When gaseous Co2(CO)8 (name: dicobalt octacarbonyl) is calculated with ωB97M-V//ωB97X-D3(BJ) (remark: spin-contaminated), the Co 3d contribution to the orbital occupied by the extra electron in the rearranged anion is 62 %, the C 2s contribution to the orbital occupied by the extra electron in the rearranged anion is 17 %, the C 2p contribution to the orbital occupied by the extra electron in the rearranged anion is 12 %, the O 2p contribution to the orbital occupied by the extra electron in the rearranged anion is 6 % and the spatial extent (rms radius) of the excess-electron orbital in the anion at its rearranged geometry is 1.7 angstrom.